Computed values

formula & symmetry & method & γ$_{surf}$ [J/m²] \\
\hline
Ga$_{6}$ON$_{5}$(11$\bar{2}$0) surface & R3m, #160 & r²SCAN & 1.7 \\